According to DD-PBE0 on HSE06 geometries, an osmium-for-zirconium substitution in baddeleyite (zirconium oxide) (+1 charge state, S = 3/2, symmetry close to C1) has a net spin on all the O atoms of 0.85 electrons, a net spin on all the Os atoms of 2.09 electrons and a net spin on all the Zr atoms of 0.06 electrons.